- BiSbSeTe$_2$ (R3m, rhombohedral), ultrathin sheet, 3 layers thick: DFT (LDA) (remark: doubtful) E$_{vac}$ − E$_{CBM}$ 4.56 eV
- InGaAlSb3 (P3m1), (11-20) surface, 4.4 Å film: PBE+D3 E$_{vac}$ − E$_{CBM}$ 3.51 eV